Simulation summary

formula	symmetry	case	theory	remark	result
RuZn4	I4/m	-	HSE06	-	density of states within about 0.2 eV of the Fermi level 0.225 states/eV per atom
MgZnS2	Cm	-	PET-OMat-S (machine-learned potential)	-	formation energy -1.11 eV/atom
NiSnTe4	P2/m	neutral V_Te center (next to 2 Ni), 24-atom cell, from the pure elements	r2SCAN	doubtful: it includes the strain energy of another functional's geometry	formation energy 0.41 eV
LaNiSi2	R-3m	-	AM05	-	density of states within about 0.2 eV of the Fermi level 0.404 states/eV per atom; mean Fermi velocity 5.397 10⁵ m/s